Calculations on trigonal GeGaBiS in P3m1, trigonal with HSE06+D3 yield an a-axis lattice constant of 3.962 Å, a unit-cell parameter c of 8.046 Å, a theoretical density of 5.822 g/cc, an average nearest-neighbor distance of 2.487 Å and an average distance between S and its 3 nearest neighbours of 2.449 Å. With r²SCAN+D3(BJ), we obtain for Sn at the Si position in trigonal silicon monophosphide in P-3m1, trigonal (1 in 18) an a-axis lattice constant of 3.545 Å, a unit-cell parameter c of 7.651 Å, a mean distance between the dopant and its 4 nearest neighbours of 2.492 Å and an atomic volume change ΔΩ/Ω_0 of 1.740 %. With DFT-r2SCAN, we obtain for As at the S position (site 1 of 2) in monoclinic Cu2CdSiS3Se in Cm, monoclinic (1 in 12) an a-axis lattice constant of 7.869 Å, a length of lattice vector b of 7.793 Å, a unit-cell parameter c of 6.527 Å, a mean distance between the dopant and its 4 nearest neighbours of 2.380 Å and an atomic volume change ΔΩ/Ω_0 of 1.100 %. With DFT-r2SCAN, we obtain for S at the Se position (site 4 of 7) in monoclinic Pb6Sn2Se7Te in Pm, monoclinic (1 in 14) an a-axis lattice constant of 10.68 Å, a length of lattice vector b of 4.359 Å, a unit-cell parameter c of 10.85 Å, a mean distance between the dopant and its 6 nearest neighbours of 3.055 Å and an atomic volume change ΔΩ/Ω_0 of -0.261 %. Calculations on In at the Pb position in orthorhombic BaPbTi2O6 in Amm2, orthorhombic (1 in 4) with DFT-HSE06 yield an a-axis lattice constant of 3.856 Å, a length of lattice vector b of 7.723 Å, a unit-cell parameter c of 9.109 Å, a mean distance between the dopant and its 8 nearest neighbours of 2.612 Å and an atomic volume change ΔΩ/Ω_0 of 1.187 %. With DFT-r2SCAN, we obtain for P at the N position (site 3 of 6) in monoclinic Nb6WCN6 in Cm, monoclinic (1 in 12) an a-axis lattice constant of 18.18 Å, a length of lattice vector b of 2.979 Å, a unit-cell parameter c of 5.928 Å, a mean distance between the dopant and its 6 nearest neighbours of 2.346 Å and an atomic volume change ΔΩ/Ω_0 of 3.408 %. Calculations on Ta at the In position (6-fold site) in rhombohedral In3Se4 in R-3m, rhombohedral (16.7% Ta) with r²SCAN+D3(BJ) yield an a-axis lattice constant of 3.877 Å, a unit-cell parameter c of 39.58 Å, a mean distance between the dopant and its 6 nearest neighbours of 2.692 Å and an atomic volume change ΔΩ/Ω_0 of -2.617 %. Calculations on trigonal ScZrSnC in P-3m1, trigonal with DFT-r2SCAN yield an a-axis lattice constant of 3.381 Å and a unit-cell parameter c of 14.68 Å. Calculations on a (100) slab of La2Rh2Bi (about 8 Å thick (on the ordered crystal's own axes)) with DFT-PBEsol yield an a-axis lattice constant of 3.901 Å, a length of lattice vector b of 7.683 Å and a distance between the outermost atomic planes of 6.350 Å. With DFT-r2SCAN, we obtain for rhombohedral ZrNb4VN6 in R3, rhombohedral an a-axis lattice constant of 5.154 Å and a unit-cell parameter c of 16.51 Å. Calculations on orthorhombic vanadium(IV) oxide in Cmcm, orthorhombic with DFT-r2SCAN yield an a-axis lattice constant of 5.610 Å, a length of lattice vector b of 8.282 Å, a unit-cell parameter c of 6.091 Å, a theoretical density of 3.893 g/cc, an average nearest-neighbor distance of 1.760 Å and an average distance between V and its 4 nearest neighbours of 1.861 Å. Experimentally, VO2 (P21/c) has a density of 4.65 g/cm³. With DFT-PBEsol, we obtain for a (001) slab of YMnGe (about 14 Å thick (on the ordered crystal's own axes)) an a-axis lattice constant of 3.924 Å, an average nearest-neighbor distance of 2.613 Å and a distance between the outermost atomic planes of 11.69 Å. Calculations on W at the Nb position in B1 niobium(IV) carbide (1 in 16) with DFT-r2SCAN yield an a-axis lattice constant of 4.473 Å, a mean distance between the dopant and its 6 nearest neighbours of 2.213 Å and an atomic volume change ΔΩ/Ω_0 of -0.591 %. With DFT-r2SCAN, we obtain for Rb at the Ba position (11-fold site) in monoclinic Ba2SiSe4 in P2_1/m, monoclinic (6.25% Rb) an a-axis lattice constant of 7.002 Å, a length of lattice vector b of 6.994 Å, a unit-cell parameter c of 9.302 Å, a mean distance between the dopant and its 11 nearest neighbours of 3.607 Å and an atomic volume change ΔΩ/Ω_0 of -0.239 %. Calculations on trigonal Zr6RhAs2 in P31m, trigonal with DFT-r2SCAN yield an a-axis lattice constant of 7.590 Å and a unit-cell parameter c of 3.604 Å. With DFT-HSE06, we obtain for ZnSnAsSb in Cc an a-axis lattice constant of 8.640 Å, a length of lattice vector b of 8.638 Å, a unit-cell parameter c of 7.460 Å, a theoretical density of 5.556 g/cc, an average nearest-neighbor distance of 2.567 Å and an angle between the a and c axes of the conventional cell of 125.1 °. With DFT-r2SCAN, we obtain for tetragonal Y2NiAl8 in P4/mmm, tetragonal an a-axis lattice constant of 4.220 Å and a unit-cell parameter c of 11.03 Å. With DFT-r2SCAN, we obtain for Zn at the Ga position (site 2 of 4) in rhombohedral InGa4P5 in R3m, rhombohedral (25% Zn) an a-axis lattice constant of 3.900 Å, a mean distance between the dopant and its 4 nearest neighbours of 2.373 Å and an atomic volume change ΔΩ/Ω_0 of -0.577 %. Calculations on Mn at the Ti position (3-fold site) in rhombohedral Ti8CN4 in R-3m, rhombohedral (1 in 16) with DFT-PBEsol yield an a-axis lattice constant of 5.926 Å, a unit-cell parameter c of 14.49 Å, a mean distance between the dopant and its 3 nearest neighbours of 2.015 Å and an atomic volume change ΔΩ/Ω_0 of -1.042 %. With DFT-r2SCAN, we obtain for tetragonal Mg4HfAg5 in P4/mmm, tetragonal an a-axis lattice constant of 3.212 Å, a unit-cell parameter c of 17.70 Å, a theoretical density of 7.410 g/cc, an average nearest-neighbor distance of 2.868 Å and a shortest interatomic distance of 2.854 Å. Calculations on Hg substituting for Ga (site 1 of 3) in Ga5AlN6 in Pmm2 (1 in 20) with DFT-r2SCAN yield an a-axis lattice constant of 3.182 Å, a length of lattice vector b of 9.537 Å, a unit-cell parameter c of 4.510 Å, a mean distance between the dopant and its 4 nearest neighbours of 2.205 Å and an atomic volume change ΔΩ/Ω_0 of 1.724 %. With DFT-PBEsol, we obtain for a (100) slab of HfNbPd (about 8 Å thick (on the ordered crystal's own axes)) an a-axis lattice constant of 3.381 Å, a length of lattice vector b of 9.249 Å, an average nearest-neighbor distance of 2.659 Å and a distance between the outermost atomic planes of 6.636 Å. With DFT-r2SCAN, we obtain for Ni at the Zn position (next to 4 Au and 4 Zn) in cubic ZrAuZn2 in F-43m, cubic (1 in 16) an a-axis lattice constant of 6.449 Å, a mean distance between the dopant and its 8 nearest neighbours of 2.714 Å and an atomic volume change ΔΩ/Ω_0 of -0.943 %. Calculations on Mg at the In position (site 1 of 3) in triclinic In5Al2Sb7 in P1, triclinic (1 in 10) with DFT-r2SCAN yield an a-axis lattice constant of 6.445 Å, a length of lattice vector b of 7.898 Å, a unit-cell parameter c of 10.12 Å, a mean distance between the dopant and its 4 nearest neighbours of 2.799 Å and an atomic volume change ΔΩ/Ω_0 of -0.359 %.